Computed values

| compound | space group | system | theory | remark | result |
|---|---|---|---|---|---|
| VMn2Co(110) slab | Fm-3m | t_film = 4.0 Å | DFT-PBEsol | doubtful | electron spin polarization in an energy window around E_F -17.06 %; maximum spin magnetic moment on a single atom 2.634 μ_B |
| cubic perovskite BaFeO3 | - | - | r2SCAN+rVV10 | doubtful | electron spin polarization in an energy window around E_F 28.37 % |
| Sc6IrCo5(010) slab | Cmmm | t_film = 19.7 Å | BEEF-vdW | doubtful | electron spin polarization in an energy window around E_F -9.61 % |
| Co4PdNi(11-20) slab | P-6m2 | t_film = 5.1 Å | DFT-PBEsol | doubtful | electron spin polarization in an energy window around E_F -76.36 % |
| RhPd12Ag3 | P4/mmm | neutral Pd vacancy (site 2 of 5), 32-atom cell | DFT (r2SCAN) | - | electron spin polarization in an energy window around E_F -28.65 %; maximum spin magnetic moment on a single atom 1.375 μ_B |
| MgSc3S | Pm-3m | Mn replacing Mg, 1 out of 8 | DFT (r2SCAN) | - | electron spin polarization in an energy window around E_F -3.51 %; net spin magnetic moment per cell 3.415 μ_B; maximum spin magnetic moment on a single atom 4.180 μ_B |
| Mg3Gd(110) slab | Fm-3m | t_film = 7.7 Å | DFT-PBEsol | not the ground state | electron spin polarization in an energy window around E_F -41.39 %; maximum spin magnetic moment on a single atom 7.182 μ_B |
| YFe4Si2 | P42/mnm | (100) surface, 3.5 Å film | MS-B86bl | doubtful | electron spin polarization in an energy window around E_F -6.13 % |
| Mg4MnNi7 | C222_1 | middle dopant pair | DFT (LDA) | doubtful | electron spin polarization in an energy window around E_F -1.87 %; net spin magnetic moment per cell 6.273 μ_B |
| TmFe2Si2 | I4/mmm | (100) surface, 3.9 Å film | LDA+U | - | electron spin polarization in an energy window around E_F -47.85 %; maximum spin magnetic moment on a single atom 1.375 μ_B |
| BaMnPF | P4/nmm | neutral vacant Mn site, supercell size: 32 atoms | DFT (r2SCAN) | doubtful: the average over energy may be far from the value at the Fermi level itself, and can even change the other way | electron spin polarization in an energy window around E_F 64.94 % |
| Pd9NiIn2 | P4/mmm | Ag replacing Pd (site 3 of 4), 1 out of 18 | DFT (r2SCAN) | doubtful | electron spin polarization in an energy window around E_F -27.80 %; net spin magnetic moment per cell 3.968 μ_B; maximum spin magnetic moment on a single atom 1.012 μ_B |
| ZrTi2V2N5 | I4/mmm | (110) surface, 6.4 Å film | vdW-DF-cx | doubtful | electron spin polarization in an energy window around E_F 23.39 % |
| γ-gadolinium(III) hydride | - | neutral vacant H site (5-fold site), supercell size: 24 atoms | HISS | doubtful | electron spin polarization in an energy window around E_F 76.59 % |
| W3VS4Te4 | P3m1 | - | HSE06+D3(BJ) | - | electron spin polarization in an energy window around E_F -39.90 %; maximum spin magnetic moment on a single atom 1.244 μ_B |
| Au5Sn | R32 | Fe substituting for Sn, 1 in 4 | DFT-PBEsol | - | electron spin polarization in an energy window around E_F -22.51 %; maximum spin magnetic moment on a single atom 3.207 μ_B |
| NiAl2O4 | I41/amd | - | DFT (r2SCAN) | - | electron spin polarization in an energy window around E_F -100 %; maximum spin magnetic moment on a single atom 1.631 μ_B |
| Co2Ni2GeSi3(110) slab | Fmm2 | t_film = 8.8 Å | DFT (r2SCAN) | doubtful | electron spin polarization in an energy window around E_F -35.10 % |
| CrRu3 | Imm2 | (100) surface, 6.7 Å film | r2SCAN+rVV10 | doubtful | electron spin polarization in an energy window around E_F 30.72 %; maximum spin magnetic moment on a single atom 3.539 μ_B |
| BiNiF6 | R-3 | - | r2SCAN+rVV10 | doubtful | electron spin polarization in an energy window around E_F -26.29 % |
| Ca2CoPtN | P4/mmm | neutral vacant N site, supercell size: 30 atoms | DFT (r2SCAN) | doubtful | electron spin polarization in an energy window around E_F -22.63 %; net spin magnetic moment per cell 3.204 μ_B; maximum spin magnetic moment on a single atom 1.581 μ_B |
| RhCo4Ga5 | P4/mmm | - | DFT-PBEsol | doubtful | electron spin polarization in an energy window around E_F 16.47 % |
| CaFe4Sb12 | Im-3 | Cd replacing Sb, 1 out of 24 | DFT (r2SCAN) | doubtful: the cells may be in different spin or electronic states, so their differences needn't come from the stated change | electron spin polarization in an energy window around E_F -32.42 %; net spin magnetic moment per cell 6.085 μ_B; maximum spin magnetic moment on a single atom 1.937 μ_B |
| Ti2Co | - | (001) film, about 10 Å thick ({100} on the underlying cubic axes), with V for the outermost Ti | DFT-PBEsol | - | electron spin polarization in an energy window around E_F 37.98 % |
| Ta2Ni9Al | P4/mmm | Mn replacing Ta, 1 out of 8 | DFT (r2SCAN) | - | electron spin polarization in an energy window around E_F 4.07 %; net spin magnetic moment per cell 5.085 μ_B; maximum spin magnetic moment on a single atom 3.993 μ_B |
| Ba3Fe2SnO9 | P4/mmm | - | DFT (r2SCAN) | doubtful | electron spin polarization in an energy window around E_F 50.07 % |
| Heusler Co2FeSi | - | Pd replacing Si, 1 out of 8 | DFT (r2SCAN) | doubtful | electron spin polarization in an energy window around E_F 13.86 % |
| Ti2CrIr | P4/mmm | Ag replacing Ir, 1 out of 8 | DFT (r2SCAN) | - | electron spin polarization in an energy window around E_F -57.95 %; maximum spin magnetic moment on a single atom 1.834 μ_B |
| fluorite-type AuIn2 | - | Gd replacing In, 1 out of 16 | PBEsol+U | - | electron spin polarization in an energy window around E_F 2.33 %; net spin magnetic moment per cell 7.443 μ_B; maximum spin magnetic moment on a single atom 6.963 μ_B |
| Fe3PtPd2(110) slab | Pmmm | t_film = 4.3 Å | DFT-PBEsol | doubtful | electron spin polarization in an energy window around E_F -61.02 % |
| Cu2Bi5O12 | C2/m | neutral Bi vacancy (site 2 of 3), 38-atom cell | DFT (r2SCAN) | - | electron spin polarization in an energy window around E_F -7.20 % |
| La3RhO7 | Cmcm | - | DFT-PBEsol | doubtful | electron spin polarization in an energy window around E_F -48.10 % |